Simulation summary

Compound; Space group; Case; Functional; Remark; Result
diamond cubic Si; Fd-3m; S on Si's site next to interstitial C, charge +1, Cs symmetry, atom: the defect's C, with 1 S and 2 Si as neighbours; r2SCAN; -; "maximum eigenvalue of the atom's 3×3 on-site Hessian block (all other atoms frozen) 26.1 eV/Å²; self-force constant along the middle principal axis with the rest of the lattice frozen 22.2 eV/Å²; on-site IFC (softest axis, other atoms fixed) 4.85 eV/Å²"
alpha-aluminium oxide; No. 167; F–La defect pair (F_O–La_Al), charge 0, spin 1/2, about C1 symmetry, nucleus: Al with 5 O at 1.78 to 2.07 Å, 2.79 Å from the atom with the most spin; HSE06; this charge is never the stable one; "net spin within the atom's Voronoi cell 0.047 electrons; s-projected spin magnetization within the atom's PAW sphere 0.007 electrons; Np↑ − Np↓ in the atom's PAW sphere 0.008 electrons; Nd↑ − Nd↓ in the atom's PAW sphere 0.004 electrons"